DFT results

Crystal  System  Method  Remark  Overall energy of reaction per atom etched [eV]
glassy HfF4  reaction Hf* + 4 F* + 2 pyridine(g) → Hf vacancy + HfF4(py)2(g) (py = pyridine) at a top Hf atom (originally bonded to 6 F), 1.39 nm² cell  RPBE//r²SCAN+rVV10  not checked against measurements; one site of one small amorphous model  -0.46